Formula	Case	Method	Remark	Result
surface reaction N2H4(ads) → 2 NH2(ads) on Rh(111) with CH2CHCH2 preadsorbed at a coverage of 3.0 nm⁻²	supercell area of 1.01 nm²	r2SCAN+rVV10//rev-vdW-DF2	not checked against measurements; the slab's lower magnetic state isn't used	Δ_rE for separately adsorbed species -1.59 eV
initially bare wurtzite ZnO(10-10), after replacing 8.9 O per nm² by S	1.34 nm² cell	HSE06//r2SCAN+rVV10	a rebuilt layer, which a real surface needn't reach	valence band edge of the top half of the slab, referenced to the vacuum level -6.86 eV; lowest empty level of the top half of the slab, measured from vacuum -3.76 eV
gas-phase DEA reaction SbO2F + e⁻ → SbO2⁻ + F	-	PBE0-D3(BJ)//ωB97X-D3(BJ)	not checked against measurements	thermodynamic threshold (T = 0 K) 0.14 eV
the reaction BHF* → BF* + H* on Mo(110)	-	harmonic transition-state theory on RPBE//rev-vdW-DF2	-	log10 of the forward rate constant in s⁻¹ at 200 °C 12.5; log10 of the forward rate constant in s⁻¹ at 300 °C 12.5; log10 of the forward rate constant in s⁻¹ at 400 °C 12.5; log10 of the reverse rate constant in s⁻¹ at 300 °C, per site at unit coverages 10.3
in-layer H interstitial defect in free-standing ML 2H-MoS2	-	hybrid DFT (HSE06)	depends on the cell's size; the same atoms are lower as another defect; such values missed their lab check	(0/-) level relative to the valence band maximum 2.36 eV; (0/-) level's depth below the conduction band minimum -0.14 eV; (0/-1) charge transition level relative to the vacuum level -4.01 eV
reaction Ti(NH3)CpCl3* → Ti(NH2)CpCl3* + H* on N/Ti-terminated TiN(100)	-	optB88-vdW//rev-vdW-DF2	this method puts whole depositions too far uphill	Δ_rE for separately adsorbed species -0.51 eV
the gas-phase dissociation WFCl4⁺ → WCl4⁺ + F	-	ωB97M-V//ωB97X-D3(BJ)	not checked against measurements	0 K dissociation energy 3.65 eV
sublimation 1/2 Zr2(C6H18N4Si)2(NMe2)4(s) → ZrC10H30N6Si(g) (C6H18N4Si has SMILES CN(C)[Si]([N-2])(N(C)C)N(C)C)	C2/c phase, molecular solid, 2 formula units in each primitive cell	PBE0-D4//rev-vdW-DF2	the same calculation in rev-vdW-DF2 missed its lab check on differences between like compounds	electronic sublimation energy (no vibrational corrections) 264.1 kJ/mol; ΔH_sub(298 K) 260.6 kJ/mol